When a GaAl3N4(0 1 3) slab [Pm] is calculated with DFT (r2SCAN), the γ_surf is 2.37 J m-2. When pyrochlore Hg2Nb2O7 (elements: metals) is calculated with DFT (r2SCAN), the minimum anti-site pair energy is 2.77 eV. When CuIn2Al2F15 [R-3c] is calculated with r2SCAN+rVV10 (remark: the magnetic order is undecided), the largest atom-resolved magnetic moment is 1.24 μB, the magnetization is 0.10 T and the FM stabilisation energy against the most favourable competing order is 0.0 meV per magnetic atom. When the (120) surface of Pd4InAl [Pmn21] is calculated with DFT (r2SCAN), the O adsorption energy (r2SCAN) is -0.03 eV, the DFT-r2SCAN CO adsorption energy is -1.61 eV and the r2SCAN adsorption energy of O relative to that of CO is 1.59 eV. We ran DFT (r2SCAN) on CsSrTaO4 [Pnma] and found that its B_0 is 51 GPa. We ran r2SCAN+U on Li3Mg5Ti14Si2O32 [P1] and found that its ΔE_f is -3.06 eV/atom. We ran DFT (PBEsol) on a CuZr2N2S2(0 0 1) slab [P2/m] and found that its electron work function is 5.94 eV. We ran DFT (r2SCAN) on Cu4Al [I4/m] and found that its G-modulus is 48 GPa and its modulus of elasticity is 131 GPa. When an AgIn3Sb2Te2(0 0 1) slab [P-4m2] is calculated with r2SCAN+rVV10, the semilocal electron affinity χ = E_vac − E_C is 4.63 eV and the IE (semilocal DFT) is 4.87 eV. We ran DFT (r2SCAN) on a LaPd3Si(2 0 1) slab [P4/nmm] and found that its electron work function is 4.06 eV. When Ba2MgPoO6 [Fm-3m] is calculated with DFT (r2SCAN), the ΔE_f is -2.29 eV/atom. We ran r2SCANh on BaZn15S16 [P6_3mc] and found that its mean atomic volume is 20.6 Å³ per atom. We ran DFT (r2SCAN) on a Be2BPN4(1 0 1) slab [I-4] (remark: may be polar) and found that its γ_surf is 3.08 J m-2. We ran DFT (r2SCAN) on La2ON [P4/mmm] and found that its magnetization M is 0.00 Bohr magnetons per atom. We ran r2SCAN+D4 on TiMo3Te8 [P-3m1] and found that its mean atomic volume is 26.2 Å³ per atom. We ran G0W0@r2SCAN (with r2SCAN's spin-orbit coupling added) on Na2HfTe3 [C2/m] and found that its calculated G0W0+SOC direct band gap is 2.03 eV and its calculated E_g,dir − E_g (G0W0+SOC) is 0.37 eV. We ran r2SCAN+rVV10 on CsZr6Te2 [I4/mmm] and found that its ΔE_f is -0.54 eV/atom. When CaHgTe2 [C2/m] is calculated with r2SCAN+rVV10, the magnetization M is 0.00 Bohr magnetons per atom. When MgIn2SiP4 [Pc] is calculated with hybrid DFT (HSE06), the calculated band-gap energy is 2.05 eV. We ran DFT (r2SCAN) on CsYH4 [P4/nbm] and found that its mean atomic volume is 17.0 Å³ per atom. When Sr(HS2)(SH) [P2_1] is calculated with derived from HSE06, and from the study of self-trapping (r2SCAN+rVV10, with the carrier's self-interaction removed), the calculated energy gap minus the level depth of the self-trapped hole polaron is 1.22 eV. We ran the study of a defect (r2SCAN, against HSE06's band edges) on the fluorine interstitial in TiGe2O6 [Pbcn] and found that its ΔH_f of the defect at E_F = E_VBM + E_g/2 in its most favorable growth limit is 4.14 eV and its interstitial incorporation energy of fluorine from its elemental phase, with the Fermi level at the centre of the band gap is 1.45 eV. We ran the study of a defect (r2SCAN, against HSE06's band edges, with one trapped carrier's self-interaction removed) on B on C's site in KSc(CO3)2 [R-3c] and found that its impurity formation energy for a Fermi level at the center of the band gap is 0.13 eV. We ran hybrid DFT (HSE06) on Sr3Nb2O8 [R-3m] and found that its calculated direct band gap is 5.86 eV and its bandgap calculated with spin–orbit coupling (SOC) is 5.82 eV. We ran DFT (r2SCAN) on Sr2MgGeO5 [Ima2] and found that its ΔE_f is -2.65 eV/atom. When TaNbSnC [R-3m] is calculated with DFT (r2SCAN), the magnetization M is 0.00 Bohr magnetons per atom. We ran TASK on Sn2(BF4)F3 [P2_13] and found that its excess of the minimum direct energy gap over E_g (DFT, TASK functional) is 0.00 eV. When Na2Mg5Al4P8 [P1] is calculated with DFT (r2SCAN), the mean atomic volume is 20.7 Å³ per atom. We ran DFT (r2SCAN) on Ag20Bi3RhF32 [I-42m] (remark: the magnetic order is undecided) and found that its largest atom-resolved magnetic moment is 2.63 μB, its magnetization is 0.06 T and its FM stabilisation energy against the most favourable competing order is 0.0 meV per magnetic atom. We ran DFT (r2SCAN) on PaSi4N7 [F-43m] and found that its density is 4.88 g/cm3, its energy relative to competing phases is 202 meV atom⁻¹ and its E_coh is 6.09 eV/atom. We ran r2SCAN+U on Ir2Mo3O12 [P2_13] and found that its mean atomic volume is 17.5 Å³ per atom. When aluminum-site beryllium in Al3SbBr6 [P6_3] is calculated with the study of a defect (r2SCAN+rVV10, along one configuration coordinate), the width of the acceptor-related luminescence band at room temperature is 0.59 eV and the Huang-Rhys factor of the defect is 36.6.